Calculated properties

| compound | case | theory | remark | low-field Hall coefficient R_0 at T = 295 K [×10⁻¹⁰ m³/C] |
|---|---|---|---|---|
| alpha-Rh2As | r2SCAN structure | HSE06 + Boltzmann transport with a constant mean free path | the same calculation in r2SCAN missed its lab check | 2.74 |